DFT results

CO on O-precovered Ir(211) (9.1 O/nm²), slab cell with a surface area of 1.09 nm² | RPBE//rev-vdW-DF2 (remark: the same calculation in rev-vdW-DF2 missed its lab check on clean surfaces; the layer has a lower arrangement that the search missed; the search may have missed a lower arrangement of the layer) | adsorption energy (negative if bound): -1.29 eV | change in adsorption energy from the clean surface (positive if weaker): 0.85 eV